{"formula": "gallium(III) nitride", "sg": "P6_3mc", "case": "cleavage along a (10-10) plane doped with Al at Ga sites, wurtzite, 1.51 Al atoms/nm² (1 per 4 primitive surface cells), charge-neutral supercell, cleaved across an interlayer spacing of 1.84 Å, both faces terminated by Ga and N", "xc": "r²SCAN+rVV10 on r²SCAN geometries", "remark": "not checked against measurements", "change in relaxed work of separation per Al atom (bulk-to-surface segregation energy, negative if embrittling) [eV]": -0.10, "relative shift of the relaxed separation work from the pure-crystal value [%]": -0.6, "ideal work of separation to form two relaxed surfaces [J m⁻²]": 4.10}